DFT results

4H-silicon carbide, Cl-Sc pair (Cl_C–Sc_Si), 4H, charge state -1, S = 1/2, hexagonal C and quasi-cubic Si sites, approximately C1 symmetry
functional: PBEsol on HSE06 geometries
integrated spin density summed over all C sites: 0.29 electrons
integrated spin density summed over all Cl sites: 0.03 electrons
integrated spin density summed over all Sc sites: 0.01 electrons
integrated spin density summed over all Si sites: 0.67 electrons